Computed values

Compound, Case, Method, Remark, Result
SiH2CH3/Si-terminated NbSi2(10-12) with an Br precoverage of 6.5 nm⁻², cell cross-section 1.53 nm^2, rev-vdW-DF2, the surface itself rearranges, shortest bond from adsorbate Si to surface Si 2.46 angstrom; smallest bond length between Si of the adsorbate and Nb of the surface 2.51 angstrom; smallest bond length between H of the adsorbate and Nb of the surface 1.85 angstrom; d(C–H) in the adsorbate 1.10 angstrom; d(C–Si) in the adsorbate 1.87 angstrom; d_max(Si-H) within the adsorbate 1.80 angstrom
homogeneous gas reaction of Co(CH2CHCH2)(CO)2 with N2O yielding CoO(CH2CHCH2)(CO)2 and N2 by transfer of an oxygen atom, -, PW6B95-D3(BJ)//ωB97X-D3(BJ), "the same calculation in ωB97M-V missed its lab check on transition metals' reaction enthalpies; a species has a lower, rearranged form", H(products) − H(reactants) at 298 K -46.9 kJ mol⁻¹
the gas-phase protolysis MnCp2 + HBr → MnCpBr + CpH, -, transition-state theory with Eckart tunneling on r²SCAN-D4//ωB97X-D3(BJ), the same calculation in ωB97M-V missed its lab check on rates; a ground state's spin is unsure, "log10 k at 100 °C (high-pressure limit, k in cm³ molecule⁻¹ s⁻¹) -13.1; log10 k at 200 °C (high-pressure limit, k in cm³ molecule⁻¹ s⁻¹) -13.1; log10 k at 300 °C (high-pressure limit, k in cm³ molecule⁻¹ s⁻¹) -13.1; log10 k at 400 °C (high-pressure limit, k in cm³ molecule⁻¹ s⁻¹) -13.0"
"F-covered monoclinic HfO2(-111), 18.3 F atoms/nm²", "etch step *HfF4 + HF(g) → *HfF4-F + H (on 1 O) (HF splitting its H-F bond), Hf site with initial d(Hf–O) = 1.96, 1.98, 2.22 Å and d(Hf–F) = 2.01, 2.05, 2.14, 2.34 Å, 1.31 nm² supercell", RPBE//r²SCAN+rVV10, "not checked against measurements; the surface is metastable, as it has a lower form", barrier height measured from the adsorbed state 1.47 eV; ΔETS (relative to the separated reactants) 1.40 eV; reverse barrier (from the adsorbed state) 0.19 eV